First-principles data

CdSn2Se3 (I4/mmm); r2SCAN+rVV10; calculated band gap 0.00 eV
BaCoRhGe2 (I-4m2), (100) surface plane, 8.1 Å thin film; optPBE-vdW; calculated band gap 0.00 eV
TiNi2Al5 (I4/mmm), (100) surface plane, 9.8 Å thin film; LDA; calculated band gap 0.00 eV
epsilon1-copper germanide, (100) surface plane, 10.4 Å thin film; r2SCAN+D3(BJ); calculated band gap 0.00 eV
Hf6CrPb2 (P-62m); r2SCAN; calculated band gap 0.00 eV
CdInPSe (R3m), (11-20) surface plane, 8.4 Å thin film; r2SCAN; calculated band gap 1.71 eV
MgAuIn, thin (110)-oriented layer, ≈9 Å thick, Au → Cu substitution at the outermost Au sites; PBEsol; calculated band gap 0.00 eV
HfLi2Au2Hg (Cm); HISS; calculated band gap 0.00 eV
GaAlAs2 (P-3m1), (11-20) surface plane, 5.6 Å thin film; HSE06; calculated band gap 0.00 eV
FeNi6 (R-3), (10-11) surface plane, 8.2 Å thin film; PBEsol; calculated band gap 0.00 eV
RhPt2Bi4 (C2/m), (001) surface plane, 18.2 Å thin film; PBEsol; calculated band gap 0.00 eV
Y2ZnIn, (110) film, about 8 Å thick, with Ga for the outermost In; HSE06; calculated band gap 0.00 eV